{"formula": "ordered Ge0.75Si0.25O2", "sg": "Cmmm", "xc": "HSEsol", "magnetic moment [μB per atom]": 0.00}
{"formula": "Mg2MnVO4", "sg": "Pmma", "xc": "r2SCAN+U", "formation energy [eV per atom]": -2.54}
{"formula": "Y2Mg4C3Se", "sg": "P21/c", "xc": "r2SCAN+rVV10", "density [g/cm³]": 3.47, "energy above competing phases [meV/atom]": 63, "cohesive energy [eV/atom]": 4.70, "states at Fermi level [per eV per atom]": 0.26}
{"formula": "Ga7B3", "sg": "C2/m", "xc": "DFT (r2SCAN)", "energy above competing phases [meV/atom]": 94, "cohesive energy [eV/atom]": 3.75, "states at Fermi level [per eV per atom]": 0.18}
{"formula": "ZnGa2TiO6", "sg": "Imm2", "xc": "DFT (r2SCAN)", "density [g/cm³]": 5.37, "energy above competing phases [meV/atom]": 45, "cohesive energy [eV/atom]": 5.25}
{"formula": "CaAl4As4S", "sg": "R-3m", "xc": "DFT (r2SCAN)", "formation energy [eV per atom]": -0.69}
{"formula": "Mg5NiPdO8", "sg": "Immm", "xc": "hybrid DFT (HSE06)", "calculated band gap [eV]": 1.00}
{"formula": "CsFeO2", "sg": "P6322", "xc": "r2SCAN+U", "magnetic moment [μB per atom]": 0.00}
{"formula": "Ca2RuIn", "sg": "Fm-3m", "xc": "DFT (r2SCAN)", "largest atomic moment [μB]": 0.93, "magnetisation [T]": 0.00, "size of the spin polarisation at Fermi level [%]": 0.00, "lead of parallel spins over the best other order [meV per magnetic atom]": -27}
{"formula": "CoPdSb", "sg": "P4/nmm", "xc": "PBEsol+DMFT at 600 K with a fixed double counting", "magnetic ions' share of the states at the poorer edge of the gap by DMFT, taken as 0 if there is no gap or a wide band sets it [%]": 0.00}
{"formula": "Fe3Pt", "sg": "P4/mbm", "xc": "DFT (r2SCAN)", "bulk modulus [GPa]": 190}
{"formula": "MgMn4Ge3", "sg": "P4/nmm", "xc": "DFT (r2SCAN)", "largest atomic moment [μB]": 4.05, "magnetisation [T]": 0.00, "size of the spin polarisation at Fermi level [%]": 0.00, "lead of parallel spins over the best other order [meV per magnetic atom]": -78}
{"formula": "Ba6Si", "sg": "P21/m", "xc": "DFT (r2SCAN)", "density [g/cm³]": 3.70, "cohesive energy [eV/atom]": 2.60, "states at Fermi level [per eV per atom]": 0.61}
{"formula": "Zn3O2Se", "sg": "P-62m", "xc": "r2SCAN+rVV10", "calculated band gap [eV]": 1.26}
{"formula": "Pd3C2", "sg": "C2/m", "xc": "DFT (r2SCAN)", "density [g/cm³]": 8.93, "energy above competing phases [meV/atom]": 73, "cohesive energy [eV/atom]": 5.43, "states at Fermi level [per eV per atom]": 0.23}
{"formula": "IrTaNbO7", "sg": "P21/c", "xc": "r2SCAN+rVV10", "volume [Å³ per atom]": 11.4}
{"formula": "RuIrO3", "sg": "P2/m", "xc": "DFT (r2SCAN)", "volume [Å³ per atom]": 10.9}
{"formula": "In2Sn3Si2", "sg": "P-1", "xc": "DFT (r2SCAN)", "magnetic moment [μB per atom]": 0.00}
{"formula": "Ru2IrO7", "sg": "P21/c", "xc": "r2SCAN+rVV10", "formation energy [eV per atom]": -1.01}
{"formula": "Y2Fe14Co3(11-23) surface", "sg": "R-3m", "xc": "DFT (r2SCAN)", "surface energy [J/m²]": 2.15}
{"formula": "thulium monotelluride (TmTe)", "sg": "P-6m2", "xc": "DFT (r2SCAN)", "remark": "4f moments left out", "magnetic moment [μB per atom]": 0.41}
{"formula": "AgSn2Bi3", "sg": "R3m", "xc": "r2SCAN+rVV10", "formation energy [eV per atom]": 0.04}
{"formula": "CuMn2S3", "sg": "Ibam", "case": "(112) surface", "xc": "DFT (r2SCAN)", "surface energy [J/m²]": 0.59}
{"formula": "ordered Mg0.5Zn0.5Te", "sg": "P-4m2", "case": "light: 520, lifetime: 1, gap: HSE06, bands: semilocal", "xc": "a photovoltaic cell's simulation (drift-diffusion, with HSE06's gap and AMSET on r2SCAN's bands)", "cell efficiency under the laser at 520 nm [%]": 59.3, "open-circuit voltage under the laser at 520 nm [V]": 1.75, "short-circuit current per watt under the laser at 520 nm [mA/W]": 405, "fill factor under the laser at 520 nm [%]": 84}